## a parallel bilayer of MoSe2 midway between AbA BcB and AbA CaC stacking, under a vertical pressure of 0.5 GPa, sites lettered from the bottom, anions in capitals
LDA results
remark: not checked against measurements
stacking energy (enthalpy) relative to AbA BcB: 24.53 meV per unit cell
distance from the top atomic plane of the lower layer to the bottom atomic plane of the upper layer: 3.121 Å